Simulation summary

When the reaction Ru(cymene)(chd)* → Ru(cymene)* + chd* on Ru(0001) precovered with 5.0 H per nm² (1.59 nm² cell, chd: 1,3-cyclohexadiene, cymene: p-cymene) is calculated with rev-vdW-DF2 (remark: this method missed its lab check on clean surfaces' barriers; the search may have missed a lower arrangement of the layer; the path may rise further; any barrier to entering the layer is left out; only an estimate, as no saddle converged), the apparent activation barrier, referenced to the gas-phase reactant is -0.56 eV.

We ran r2SCAN+rVV10//rev-vdW-DF2 on the reaction Mo(C6H6)2* → Mo(cyclo[CCHCHCHCHCH])(C6H6)* + H* on Mo(110) precovered with 1.1 C6H6 per nm² (1.75 nm² cell) (remark: the same calculation in rev-vdW-DF2 missed its lab check on clean surfaces' barriers; any barrier to entering the layer is left out) and found that its apparent activation barrier, referenced to the gas-phase reactant is -1.21 eV.